First-principles data

ordered CdTe₀.₅Se₀.₅ (space group R3m) | Boltzmann equation in r2SCAN+rVV10 | ratio of the best direction's lattice thermal conductivity to the worst's at 300 K by the Boltzmann equation in r2SCAN: 1.00 | lattice thermal conductivity in its worst direction at 300 K by the Boltzmann equation in r2SCAN: 3.43 W/(m K) | mean width of the phonons, as a share of their frequency, in r2SCAN with dispersion forces at 300 K: 3.2 % | mean lattice thermal conductivity at 300 K by the Boltzmann equation in r2SCAN: 3.44 W/(m K)
CuIn₂AsTe₂ (space group I-4m2) | Boltzmann equation in r2SCAN (remark: without scattering by electrons) | ratio of the best direction's lattice thermal conductivity to the worst's at 300 K by the Boltzmann equation in r2SCAN: 1.44 | lattice thermal conductivity in its worst direction at 300 K by the Boltzmann equation in r2SCAN: 6.72 W/(m K) | mean lattice thermal conductivity at 300 K by the Boltzmann equation in r2SCAN: 8.71 W/(m K)
HgZnSe2 (space group P-4m2) | Boltzmann equation in r2SCAN+rVV10 | ratio of the best direction's lattice thermal conductivity to the worst's at 300 K by the Boltzmann equation in r2SCAN: 1.87 | lattice thermal conductivity in its worst direction at 300 K by the Boltzmann equation in r2SCAN: 0.93 W/(m K) | mean width of the phonons, as a share of their frequency, in r2SCAN with dispersion forces at 300 K: 5.2 % | mean lattice thermal conductivity at 300 K by the Boltzmann equation in r2SCAN: 1.48 W/(m K)
CrGeO4 (space group I41md) | Boltzmann equation in r2SCAN (remark: without scattering by electrons or spins) | ratio of the best direction's lattice thermal conductivity to the worst's at 300 K by the Boltzmann equation in r2SCAN: 1.30 | lattice thermal conductivity in its worst direction at 300 K by the Boltzmann equation in r2SCAN: 24.70 W/(m K) | mean lattice thermal conductivity in r2SCAN at 300 K: 27.2 W/(m K)
calcium telluride (space group F-43m) | Boltzmann equation in r2SCAN+rVV10 | ratio of the best direction's lattice thermal conductivity to the worst's at 300 K by the Boltzmann equation in r2SCAN: 1.00 | lattice thermal conductivity in its worst direction at 300 K by the Boltzmann equation in r2SCAN: 2.71 W/(m K) | mean width of the phonons, as a share of their frequency, in r2SCAN with dispersion forces at 300 K: 2.1 % | mean lattice thermal conductivity at 300 K by the Boltzmann equation in r2SCAN: 2.71 W/(m K)
Y₂SiSe (space group I4₁/amd) | Boltzmann equation in r2SCAN (remark: without scattering by electrons; metallic, and in good metals electrons carry most of the heat; the lattice part leaves out scattering by electrons, so may be too high) | ratio of the best direction's lattice thermal conductivity to the worst's at 300 K by the Boltzmann equation in r2SCAN: 1.16 | lattice thermal conductivity in its worst direction at 300 K by the Boltzmann equation in r2SCAN: 19.48 W/(m K) | mean lattice thermal conductivity at 300 K by the Boltzmann equation in r2SCAN: 21.50 W/(m K) | mean lattice thermal conductivity in r2SCAN at 300 K in grains of 20 nm: 5.78 W/(m K)
ScGeTe₄ (space group Cmc2₁) | Boltzmann equation in r2SCAN+rVV10 (remark: without scattering by electrons; metallic, and in good metals electrons carry most of the heat; the lattice part leaves out scattering by electrons, so may be too high) | ratio of the best direction's lattice thermal conductivity to the worst's at 300 K by the Boltzmann equation in r2SCAN: 6.16 | lattice thermal conductivity in its worst direction at 300 K by the Boltzmann equation in r2SCAN: 0.61 W/(m K) | mean lattice thermal conductivity in r2SCAN with dispersion forces at 300 K: 1.86 W/(m K)
stannite Cu₂HgGeTe₄ | Boltzmann equation in r2SCAN+rVV10 (remark: without scattering by electrons) | ratio of the best direction's lattice thermal conductivity to the worst's at 300 K by the Boltzmann equation in r2SCAN: 1.33 | lattice thermal conductivity in its worst direction at 300 K by the Boltzmann equation in r2SCAN: 2.20 W/(m K) | mean lattice thermal conductivity at 300 K by the Boltzmann equation in r2SCAN: 2.69 W/(m K) | mean lattice thermal conductivity in r2SCAN with dispersion forces at 300 K in grains of 20 nm: 0.941 W/(m K)
La2InTe (space group Cmcm) | Boltzmann equation in r2SCAN (remark: without scattering by electrons; metallic, and in good metals electrons carry most of the heat; the lattice part leaves out scattering by electrons, so may be too high) | ratio of the best direction's lattice thermal conductivity to the worst's at 300 K by the Boltzmann equation in r2SCAN: 2.94 | lattice thermal conductivity in its worst direction at 300 K by the Boltzmann equation in r2SCAN: 2.85 W/(m K) | mean lattice thermal conductivity in r2SCAN at 300 K: 6.51 W/(m K)
GaSn₂Sb (space group I-42d) | Boltzmann equation in r2SCAN+rVV10 (remark: without scattering by electrons; metallic, and in good metals electrons carry most of the heat; the lattice part leaves out scattering by electrons, so may be too high) | ratio of the best direction's lattice thermal conductivity to the worst's at 300 K by the Boltzmann equation in r2SCAN: 1.08 | lattice thermal conductivity in its worst direction at 300 K by the Boltzmann equation in r2SCAN: 11.63 W/(m K) | mean lattice thermal conductivity at 300 K by the Boltzmann equation in r2SCAN: 12.26 W/(m K)
chalcopyrite cadmium tin phosphide | Boltzmann equation in r2SCAN+rVV10 | ratio of the best direction's lattice thermal conductivity to the worst's at 300 K by the Boltzmann equation in r2SCAN: 1.02 | lattice thermal conductivity in its worst direction at 300 K by the Boltzmann equation in r2SCAN: 16.73 W/(m K) | mean width of the phonons, as a share of their frequency, in r2SCAN with dispersion forces at 300 K: 0.5 % | mean lattice thermal conductivity at 300 K by the Boltzmann equation in r2SCAN: 16.83 W/(m K) [experimental value: thermal conductivity 14 W/(m K) (chalcopyrite, 300 K)]
AgSnF₆ (space group P-1) | Boltzmann equation in r2SCAN (remark: without scattering by spins) | ratio of the best direction's lattice thermal conductivity to the worst's at 300 K by the Boltzmann equation in r2SCAN: 2.22 | lattice thermal conductivity in its worst direction at 300 K by the Boltzmann equation in r2SCAN: 1.58 W/(m K) | mean lattice thermal conductivity in r2SCAN at 300 K: 2.64 W/(m K)
Ca2FeSbO6 (space group P21/m) | Boltzmann equation in r2SCAN (remark: without scattering by spins) | ratio of the best direction's lattice thermal conductivity to the worst's at 300 K by the Boltzmann equation in r2SCAN: 1.36 | lattice thermal conductivity in its worst direction at 300 K by the Boltzmann equation in r2SCAN: 4.20 W/(m K) | mean lattice thermal conductivity in r2SCAN at 300 K: 4.8 W/(m K)
CaFe2O4-type BaGd₂O₄ | Boltzmann equation in r2SCAN (remark: without scattering by spins) | ratio of the best direction's lattice thermal conductivity to the worst's at 300 K by the Boltzmann equation in r2SCAN: 2.39 | lattice thermal conductivity in r2SCAN at 300 K in the worst direction: 2.99 W/(m K) | mean lattice thermal conductivity at 300 K by the Boltzmann equation in r2SCAN: 4.50 W/(m K)
stannite Cu₂CdSiTe₄ | Boltzmann equation in r2SCAN+rVV10 | ratio of the best direction's lattice thermal conductivity to the worst's at 300 K by the Boltzmann equation in r2SCAN: 1.28 | lattice thermal conductivity in its worst direction at 300 K by the Boltzmann equation in r2SCAN: 4.25 W/(m K) | mean width of the phonons, as a share of their frequency, in r2SCAN with dispersion forces at 300 K: 1.6 % | mean lattice thermal conductivity at 300 K by the Boltzmann equation in r2SCAN: 5.04 W/(m K)
CaGd2O4 (space group Fd-3m) | Boltzmann equation in r2SCAN (remark: without scattering by spins) | ratio of the best direction's lattice thermal conductivity to the worst's at 300 K by the Boltzmann equation in r2SCAN: 1.00 | lattice thermal conductivity in its worst direction at 300 K by the Boltzmann equation in r2SCAN: 12.12 W/(m K) | mean lattice thermal conductivity at 300 K by the Boltzmann equation in r2SCAN: 12.12 W/(m K)
AgCu₂SbS₄ (space group I-42m) | Boltzmann equation in r2SCAN (remark: without scattering by electrons) | ratio of the best direction's lattice thermal conductivity to the worst's at 300 K by the Boltzmann equation in r2SCAN: 1.30 | lattice thermal conductivity in its worst direction at 300 K by the Boltzmann equation in r2SCAN: 1.27 W/(m K) | mean lattice thermal conductivity in r2SCAN at 300 K: 1.52 W/(m K)
Y₅AgTe₄ (space group I4/m) | Boltzmann equation in r2SCAN (remark: without scattering by electrons; metallic, and in good metals electrons carry most of the heat; the lattice part leaves out scattering by electrons, so may be too high) | ratio of the best direction's lattice thermal conductivity to the worst's at 300 K by the Boltzmann equation in r2SCAN: 1.38 | lattice thermal conductivity in its worst direction at 300 K by the Boltzmann equation in r2SCAN: 10.78 W/(m K) | mean lattice thermal conductivity in r2SCAN at 300 K: 12.1 W/(m K)
Ge₂Te₃ (space group P-31m) | Boltzmann equation in r2SCAN+rVV10 (remark: without scattering by electrons) | ratio of the best direction's lattice thermal conductivity to the worst's at 300 K by the Boltzmann equation in r2SCAN: 2.52 | lattice thermal conductivity in its worst direction at 300 K by the Boltzmann equation in r2SCAN: 0.95 W/(m K)
V5S8 (space group C2/m) | Boltzmann equation in r2SCAN (remark: without scattering by spins) | ratio of the best direction's lattice thermal conductivity to the worst's at 300 K by the Boltzmann equation in r2SCAN: 1.53 | lattice thermal conductivity in its worst direction at 300 K by the Boltzmann equation in r2SCAN: 5.03 W/(m K) | mean lattice thermal conductivity in r2SCAN at 300 K: 6.62 W/(m K)
LuMgCrS₄ (space group Imma) | Boltzmann equation in r2SCAN (remark: without scattering by spins) | ratio of the best direction's lattice thermal conductivity to the worst's at 300 K by the Boltzmann equation in r2SCAN: 1.31 | lattice thermal conductivity in its worst direction at 300 K by the Boltzmann equation in r2SCAN: 8.08 W/(m K) | mean lattice thermal conductivity in r2SCAN at 300 K: 9.37 W/(m K)
SrSn₂P₂ (space group R-3m) | Boltzmann equation in r2SCAN+rVV10 (remark: without scattering by electrons) | ratio of the best direction's lattice thermal conductivity to the worst's at 300 K by the Boltzmann equation in r2SCAN: 1.74 | lattice thermal conductivity in its worst direction at 300 K by the Boltzmann equation in r2SCAN: 4.75 W/(m K) | mean lattice thermal conductivity at 300 K by the Boltzmann equation in r2SCAN: 7.09 W/(m K)
HfMoSb4 (space group Cm) | Boltzmann equation in r2SCAN (remark: without scattering by electrons) | ratio of the best direction's lattice thermal conductivity to the worst's at 300 K by the Boltzmann equation in r2SCAN: 1.12 | lattice thermal conductivity in its worst direction at 300 K by the Boltzmann equation in r2SCAN: 7.04 W/(m K) | mean lattice thermal conductivity in r2SCAN at 300 K: 7.49 W/(m K)
3C-silicon carbide | Boltzmann equation in r2SCAN | ratio of the best direction's lattice thermal conductivity to the worst's at 300 K by the Boltzmann equation in r2SCAN: 1.00 | lattice thermal conductivity in its worst direction at 300 K by the Boltzmann equation in r2SCAN: 491.53 W/(m K) | mean width of the phonons, as a share of their frequency, in r2SCAN at 300 K: 0.1 % | mean lattice thermal conductivity at 300 K by the Boltzmann equation in r2SCAN: 491.53 W/(m K) [experimental value: thermal conductivity 4.9 W/(cm K) (β)]
delafossite copper gallium oxide | Boltzmann equation in r2SCAN | ratio of the best direction's lattice thermal conductivity to the worst's at 300 K by the Boltzmann equation in r2SCAN: 1.85 | lattice thermal conductivity in its worst direction at 300 K by the Boltzmann equation in r2SCAN: 23.24 W/(m K) | mean width of the phonons, as a share of their frequency, in r2SCAN at 300 K: 1.7 % | mean lattice thermal conductivity at 300 K by the Boltzmann equation in r2SCAN: 29.82 W/(m K)
ordered MgGe₀.₅Si₀.₅N₂ (space group I-42m) | Boltzmann equation in r2SCAN | ratio of the best direction's lattice thermal conductivity to the worst's at 300 K by the Boltzmann equation in r2SCAN: 1.25 | lattice thermal conductivity in its worst direction at 300 K by the Boltzmann equation in r2SCAN: 68.28 W/(m K) | mean width of the phonons, as a share of their frequency, in r2SCAN at 300 K: 0.3 % | mean lattice thermal conductivity at 300 K by the Boltzmann equation in r2SCAN: 79.43 W/(m K)
hocartite (Ag₂FeSnS₄) | Boltzmann equation in r2SCAN (remark: without scattering by spins) | ratio of the best direction's lattice thermal conductivity to the worst's at 300 K by the Boltzmann equation in r2SCAN: 1.69 | lattice thermal conductivity in its worst direction at 300 K by the Boltzmann equation in r2SCAN: 0.94 W/(m K) | mean lattice thermal conductivity at 300 K by the Boltzmann equation in r2SCAN: 1.37 W/(m K)
MgV₂O₅ (space group Cmcm) | Boltzmann equation in r2SCAN (remark: without scattering by spins) | ratio of the best direction's lattice thermal conductivity to the worst's at 300 K by the Boltzmann equation in r2SCAN: 1.46 | lattice thermal conductivity in its worst direction at 300 K by the Boltzmann equation in r2SCAN: 4.76 W/(m K) | mean lattice thermal conductivity in r2SCAN at 300 K: 6.2 W/(m K)
Zn₃SeS₂ (space group Cc) | Boltzmann equation in r2SCAN | ratio of the best direction's lattice thermal conductivity to the worst's at 300 K by the Boltzmann equation in r2SCAN: 1.16 | lattice thermal conductivity in its worst direction at 300 K by the Boltzmann equation in r2SCAN: 16.58 W/(m K) | mean width of the phonons, as a share of their frequency, at 300 K by the Boltzmann equation in r2SCAN: 1.48 % | mean lattice thermal conductivity in r2SCAN at 300 K: 17.9 W/(m K)
Cs₂TcF₆ (space group P-3m1) | Boltzmann equation in r2SCAN (remark: without scattering by spins) | ratio of the best direction's lattice thermal conductivity to the worst's at 300 K by the Boltzmann equation in r2SCAN: 1.40 | lattice thermal conductivity in its worst direction at 300 K by the Boltzmann equation in r2SCAN: 0.81 W/(m K) | mean lattice thermal conductivity at 300 K by the Boltzmann equation in r2SCAN: 1.02 W/(m K)
palladium monotelluride (space group P4₂/mmc) | Boltzmann equation in r2SCAN (remark: without scattering by electrons; metallic, and in good metals electrons carry most of the heat; the lattice part leaves out scattering by electrons, so may be too high) | ratio of the best direction's lattice thermal conductivity to the worst's at 300 K by the Boltzmann equation in r2SCAN: 2.02 | lattice thermal conductivity in its worst direction at 300 K by the Boltzmann equation in r2SCAN: 4.79 W/(m K) | mean lattice thermal conductivity in r2SCAN at 300 K: 8.04 W/(m K)
chromium(II,III) fluoride (space group C2/c) | Boltzmann equation in r2SCAN (remark: without scattering by spins) | ratio of the best direction's lattice thermal conductivity to the worst's at 300 K by the Boltzmann equation in r2SCAN: 2.38 | lattice thermal conductivity in its worst direction at 300 K by the Boltzmann equation in r2SCAN: 2.20 W/(m K) | mean lattice thermal conductivity in r2SCAN at 300 K: 3.9 W/(m K)